an optimally tuned hybrid with spin-orbit coupling predicts that Ba3Hf2O7 (space group I4/mmm) has a calculated band gap of 5.9 eV.
r²SCAN gives OSc2Y2 (space group P4/mmm) a density of 4.31 g/cm³, an energy above competing phases of 82 meV/atom, a cohesive energy of 5.04 eV/atom and a states at Fermi level of 1.04 per eV per atom.
r2SCAN+U gives ClF15Mn24O32Si8 (space group P1) a volume of 12 Å³ per atom.
HSE06 predicts that MgTa2N3 (space group P63/mcm) has a calculated least direct gap of 0.16 eV and a calculated band gap with spin-orbit coupling of 0.00 eV.
r²SCAN gives the (0001) surface of LaAuIn (space group P-62m) (remark: on the La3Au side of (0001), next to La) a barrier to splitting gaseous CH4 in r2SCAN of 0.53 eV, a barrier to splitting adsorbed CH4 in r2SCAN of 0.69 eV, a transition-state energy for splitting CH4 in r2SCAN of 0.53 eV and an energy of CH4's fragments side by side in r2SCAN of -0.59 eV.
r2SCAN+rVV10 gives the (110) surface of NaAlTe2 (space group I4/mcm) a surface energy of 0.3 J/m².
r²SCAN gives molybdenum(III) oxide (space group P4/mbm) a net moment of 0.0 μB per atom.
PET-MAD, on structures that it relaxed and DFT didn't predicts that the FeB-type zirconium monogermanide (210) surface (remark: on (210), next to Zr) has a barrier to splitting gaseous H2 by a learned potential, which relaxed the structures of 0.25 eV, a barrier to splitting adsorbed H2 by a learned potential, which relaxed the structures of 0.68 eV, a transition-state energy for splitting H2 by a learned potential, which relaxed the structures of 0.25 eV and an energy of H2's fragments side by side by a learned potential, which relaxed the structures of -0.01 eV.
r²SCAN gives the Rh5Y (10-12) surface (space group P6/mmm) a work function of 4.3 eV.
r2SCAN0 predicts that O28OsSi7Y8 (space group Cm) has a volume of 13 Å³ per atom.
r2SCAN+U, scaled to measurement predicts that magnesium oxide (space group Fm-3m) has an energy of Mn²⁺'s emission from r2SCAN+U of 1.67 eV.
GGA-PBEsol predicts that Hf3InN (space group Cmcm) has a volume of 17 Å³ per atom.
GGA-PBEsol gives the V_Zn⁰ defect in Pd2Y6Zn (space group Immm) (zinc-rich environment) a defect formation energy of 1.5 eV.
r²SCAN predicts that CsAu3Ga2 (space group Pnma) has an energy of formation of -0.4 eV per atom.
the study of a defect (r2SCAN+rVV10, against HSE06's band edges) gives the S_i defect in As4CdIn4Se (space group R3m) a defect's formation energy in mid-gap, under the growth that favours it of 1.93 eV and an interstitial's formation energy in mid-gap, from its element of 1.04 eV.
r²SCAN gives Li5Pd3 (space group Cmmm) a bulk modulus of 58 GPa.
the study of doping limits (r2SCAN+rVV10, against HSE06's band edges) gives CdCu2SeSnTe3 (space group Cm) a n-type doping limit below the conduction-band bottom of 0.19 eV and a p-type doping limit above the valence-band top of -0.05 eV.
the study of a defect (r2SCAN+rVV10, against HSE06's band edges) gives interstitial H in Ag2In2Se3S (space group C2) a defect's formation energy in mid-gap, under the growth that favours it of 1.11 eV.
r2SCAN+rVV10 gives the (10-1) surface of GeVTe6 (space group C2/m) a surface energy of 0.2 J/m².
HSE06 predicts that BiS6Y3 (space group P21/m) has a calculated least direct gap of 2.71 eV and a calculated band gap with spin-orbit coupling of 2.07 eV.
r²SCAN gives the (111) surface of ScCoC2 (space group P4/nmm) (remark: on (111), nearest to Co and Sc) a barrier to splitting adsorbed NH3 in r2SCAN of 0.86 eV and a transition-state energy for splitting NH3 in r2SCAN of -0.166 eV.
GGA-PBEsol predicts that Ti4AlGe7 (space group I-4m2) has an energy of formation of -0.5 eV per atom.
r²SCAN gives the (110) surface of FeGeSi30 (space group P1) (no spin) (remark: may be polar) a surface energy of 1.5 J/m².
r2SCAN+rVV10 predicts that Hg4In2MnTe8 (space group I-4m2) has an energy of formation of -0.3 eV per atom.